Formula; Space group; System; Functional; Result
MoW; Fd-3m, no. 227; molybdenum 3d5/2 core state; HSE06; binding energy from the Fermi level 227.02 eV
L10 CuAu; P4/mmm; Cu 2p core level, reference: copper, in space group 225; r²SCAN; "binding energy from the Fermi level 932.43 eV; binding energy shift -0.27 eV; initial state part of the shift -0.53 eV; screening part of the shift 0.26 eV"